| compound | system | theory | unit cell dimension a [Å] | ⟨d_NN⟩ (dopant site, 12-fold coordination) [Å] | per-atom volume change ΔV/V_0 [%] |
|---|---|---|---|---|---|
| L12 Sc3In | substitutional tin impurity at the indium site, 1-in-8 replacement | PBEsol | 4.459 | 3.142 | -0.198 |